Q: What does DFT (PBEsol) give for Pd at the Rh position (site 4 of 4) in W₂Rh₉Zn (P4/mmm) (doped with 5.56% palladium)?
A: The density of states within about 0.4 eV of the Fermi level is 0.766 states/eV per atom.